PET-OMAD-S (machine-learned potential) run on TiSi3C4 (P3m1) finished: polycrystalline shear modulus in the Voigt-Reuss-Hill approximation = 105.1 GPa, E_VRH = 267.1 GPa, C11 = 391.9 GPa, C12 = 108.9 GPa, C13 = 80.57 GPa, C33 = 427.0 GPa
SevenNet-0 (machine-learned potential) run on strontium nickel phosphide (Sr2NiP) (Amm2) finished: polycrystalline shear modulus in the Voigt-Reuss-Hill approximation = 16.63 GPa, E_VRH = 43.30 GPa, Poisson's ratio (Voigt–Reuss–Hill average) = 0.302, polycrystalline longitudinal elastic wave velocity vl = 3.740 km/s, transverse sound velocity vt of the polycrystalline aggregate = 1.991 km/s, Debye temperature from elastic constants = 222.9 K
MACE-MPA-0 (machine-learned potential) run on Hf-In-Pt compound Hf5InPt4 (C2/m) finished: polycrystalline shear modulus in the Voigt-Reuss-Hill approximation = 35.75 GPa, E_VRH = 97.08 GPa, highest zone-center phonon frequency of the computed cell = 149.9 cm^-1, E_mix (ref. Hf3Pt2 and In3Pt2, both P-3m1) = -84.97 meV per atom, Poisson's ratio (Voigt–Reuss–Hill average) = 0.358, polycrystalline longitudinal elastic wave velocity vl = 3.396 km/s
PBEsol run on HgGa4As4S (R3m) finished: polycrystalline shear modulus in the Voigt-Reuss-Hill approximation = 37.13 GPa, E_VRH = 94.07 GPa, C11 = 120.7 GPa, C12 = 39.90 GPa, C13 = 36.28 GPa
PET-OMAD-S (machine-learned potential) run on Al3BPAsSb2 (Amm2) (remark: doubtful: the cell is unstable against strain in DFT) finished: polycrystalline shear modulus in the Voigt-Reuss-Hill approximation = 31.67 GPa, E_VRH = 81.91 GPa, Poisson's ratio (Voigt–Reuss–Hill average) = 0.293, empirically estimated Vickers hardness = 4.782 GPa, polycrystalline longitudinal elastic wave velocity vl = 5.148 km/s, transverse sound velocity vt of the polycrystalline aggregate = 2.784 km/s
PBEsol run on KCdSbCl6 (P312) finished: polycrystalline shear modulus in the Voigt-Reuss-Hill approximation = 5.53 GPa, E_VRH = 14.74 GPa, C11 = 30.47 GPa, C12 = 18.00 GPa, C13 = 10.32 GPa
rVV10 run on RbTaOIBr3 (P1) finished: polycrystalline shear modulus in the Voigt-Reuss-Hill approximation = 12.39 GPa, E_VRH = 30.35 GPa, highest zone-center phonon frequency of the computed cell = 463.4 cm^-1, E_mix (ref. RbTaOBr4 and RbTaOI4, both C2) = 7.324 meV per atom, Poisson's ratio (Voigt–Reuss–Hill average) = 0.225
PBEsol run on lanthanum iridium silicide (LaIrSi) (P4/nmm) finished: polycrystalline shear modulus in the Voigt-Reuss-Hill approximation = 49.44 GPa, E_VRH = 122.3 GPa, C11 = 209.6 GPa, C12 = 88.47 GPa, C13 = 42.26 GPa, C33 = 66.81 GPa
PET-OMat-S (machine-learned potential) run on Ca-Pd-Mg-Zn compound Ca4Pd4MgZn (C2/m) finished: polycrystalline shear modulus in the Voigt-Reuss-Hill approximation = 23.76 GPa, E_VRH = 62.31 GPa, Poisson's ratio (Voigt–Reuss–Hill average) = 0.311, polycrystalline longitudinal elastic wave velocity vl = 4.168 km/s, transverse sound velocity vt of the polycrystalline aggregate = 2.183 km/s, Debye temperature from elastic constants = 257.5 K
MACE-MPA-0 (machine-learned potential) run on Y-Ni-Zn compound YNi3Zn2 (P6/mmm) finished: polycrystalline shear modulus in the Voigt-Reuss-Hill approximation = 57.01 GPa, E_VRH = 145.1 GPa, C11 = 168.0 GPa, C12 = 54.19 GPa, C13 = 77.65 GPa, C33 = 219.0 GPa
PBEsol run on mercury tin selenide (HgSnSe) (P3m1) finished: polycrystalline shear modulus in the Voigt-Reuss-Hill approximation = 12.63 GPa, E_VRH = 33.05 GPa, C11 = 47.29 GPa, C12 = 9.46 GPa, C13 = 27.07 GPa, C33 = 41.92 GPa
PET-OMat-S (machine-learned potential) run on Ni6SiSb (P4/mmm) finished: polycrystalline shear modulus in the Voigt-Reuss-Hill approximation = 80.27 GPa, E_VRH = 210.3 GPa, C11 = 270.2 GPa, C12 = 139.4 GPa, C13 = 143.9 GPa, C33 = 263.7 GPa
SevenNet-l3i5 (machine-learned potential) run on Mg4Cu3Ga (P4/mmm) finished: polycrystalline shear modulus in the Voigt-Reuss-Hill approximation = 16.84 GPa, E_VRH = 46.44 GPa, C11 = 77.42 GPa, C12 = 62.25 GPa, C13 = 57.65 GPa, C33 = 68.45 GPa
MACE-MPA-0 (machine-learned potential) run on ZnAlPO (Pca21) finished: polycrystalline shear modulus in the Voigt-Reuss-Hill approximation = 34.90 GPa, E_VRH = 94.14 GPa, highest zone-center phonon frequency of the computed cell = 593.1 cm^-1, Poisson's ratio (Voigt–Reuss–Hill average) = 0.349, polycrystalline longitudinal elastic wave velocity vl = 6.390 km/s, transverse sound velocity vt of the polycrystalline aggregate = 3.079 km/s
MACE-MPA-0 (machine-learned potential) run on Hf-Co-Zn compound Hf3Co4Zn (R-3m) finished: polycrystalline shear modulus in the Voigt-Reuss-Hill approximation = 57.61 GPa, E_VRH = 154.5 GPa, C11 = 255.1 GPa, C12 = 125.6 GPa, C13 = 105.9 GPa, C33 = 271.1 GPa
MACE-MPA-0 (machine-learned potential) run on magnesium cadmium mercury telluride (MgCdHg2Te4) (Cm) finished: polycrystalline shear modulus in the Voigt-Reuss-Hill approximation = 13.22 GPa, E_VRH = 35.19 GPa, Poisson's ratio (Voigt–Reuss–Hill average) = 0.331, polycrystalline longitudinal elastic wave velocity vl = 2.957 km/s, transverse sound velocity vt of the polycrystalline aggregate = 1.487 km/s, Debye temperature from elastic constants = 149.8 K